GaAl3As2PBi (space group Cm)
functional: GFN1-xTB (tight binding)
transverse sound velocity vt of the polycrystalline aggregate: 2.202 km s⁻¹
Debye temperature derived from elastic moduli: 249.8 K

hexagonal Rb2GeF6 (space group P63mc), Ra_Rb center (site 1 of 2), substituted fraction x = 1/8
functional: HSE06
remark: doubtful: two programs disagree under PBEsol
total spin moment per cell: 1 μB
largest atomic spin magnetic moment: 0.283 μB